Simulation summary

r²SCAN predicts that Li3NbO4 (Pnma) (on the lattice of Li3VO4) (remark: doubtful) has a harmonic mean of the directional hole effective masses of 3.938 m_e. LDA predicts that Sr2HfZrO6 (I4/m, tetragonal) ((001) plane strained biaxially by +0.8%) (remark: doubtful) has a harmonic mean of the directional hole effective masses of 2.485 m_e. r²SCAN predicts that Rb2AgInCl6 double perovskite (remark: doubtful) has a harmonic mean of the directional hole effective masses of 0.685 m_e. PBEsol gives SnHg3Hf4O12 (Im-3, cubic) a harmonic mean of the directional hole effective masses of 1.104 m_e. r²SCAN predicts that Li6SiWO8 (P-42m, tetragonal) has a harmonic mean of the directional hole effective masses of 4.257 m_e. PW91 gives CdZnS2 (P3m1, trigonal) (uniaxially strained by +3% along [11-20]) a harmonic mean of the directional hole effective masses of 0.408 m_e, a strain-induced change in total energy of 3.671 meV per atom and a uniaxial stress (tension positive) of 1.640 GPa. PBE gives HfZr2SnO8 (Pmm2, orthorhombic) (remark: doubtful) a harmonic mean of the directional hole effective masses of 1.525 m_e. PBEsol gives HfSnSi2O8 (I-4m2) (-1% uniaxial strain along [001]) a harmonic mean of the directional hole effective masses of 2.233 m_e, a strain-induced change in total energy of 1.311 meV per atom and a uniaxial stress (tension positive) of -3.794 GPa. LDA gives Mg6Zn2Te7Se (Imm2, orthorhombic) (-2.25% biaxial (001) strain at constant perpendicular cell length) a harmonic mean of the directional hole effective masses of 0.423 m_e. SCAN predicts that Y2SSe2 (P-6m2, hexagonal) has a harmonic mean of the directional hole effective masses of 0.321 m_e. GFN1-xTB (tight binding) gives GeSi5N8 (I-4, tetragonal) (+4.5% biaxial (100) strain at constant perpendicular cell length) (remark: doubtful) a harmonic mean of the directional hole effective masses of 2.375 m_e. GLLB-SC predicts that cubic Sr2CdWO6 (P = 2 GPa) has a harmonic mean of the directional hole effective masses of 0.689 m_e. r²SCAN gives PbSc2ZrO6 (R32, rhombohedral) a harmonic mean of the directional hole effective masses of 2.997 m_e. vdW-DF-C09 predicts that NaLiNb2O6 (R3, rhombohedral) has a harmonic mean of the directional hole effective masses of 2.901 m_e. PBE+D3(BJ) predicts that InGaN2 (Cm, monoclinic) ([100], [010] shear strain component = +1.8%) has a harmonic mean of the directional hole effective masses of 0.169 m_e, a strain-induced change in total energy of 0.798 meV per atom and a shearing stress (τ) of 1.048 GPa. PBE+D3 predicts that MgZnO2 (P3m1, trigonal) (uniaxially strained by +0.8% along [0001]) has a harmonic mean of the directional hole effective masses of 0.979 m_e. PBEsol predicts that LaSb5O12 (R-3m, rhombohedral) (+1.5% biaxial (0001) strain at constant perpendicular cell length) (remark: doubtful) has a harmonic mean of the directional hole effective masses of 2.048 m_e. TASK gives K3TeF (Pm-3m, cubic) a harmonic mean of the directional hole effective masses of 0.995 m_e. LDA predicts that As4SSe3I4 (Pm, monoclinic) (with the lattice vectors of Sb4SSe3I4) has a harmonic mean of the directional hole effective masses of 1.426 m_e. PBE gives Sr2H3I (P-3m1, trigonal) (uniaxially strained by -2% along [1-100]) a harmonic mean of the directional hole effective masses of 0.331 m_e, a strain-induced change in total energy of 1.312 meV per atom and a uniaxial stress (tension positive) of -1.013 GPa. r²SCAN gives Ca2InTaO6 (I4/m) (on the lattice of Sr2InTaO6) (remark: doubtful) a harmonic mean of the directional hole effective masses of 8.110 m_e. PBE predicts that Cd2Zn2S3Se (P3m1) has a harmonic mean of the directional hole effective masses of 0.297 m_e. PBE predicts that WMoO6 (Cmm2, orthorhombic) (uniaxially strained by -1% along [100]) (remark: doubtful) has a harmonic mean of the directional hole effective masses of 1.672 m_e. PBE predicts that GeSi3O8 (Cmmm, orthorhombic) ((001) plane strained biaxially by +1.6%) has a harmonic mean of the directional hole effective masses of 1.385 m_e.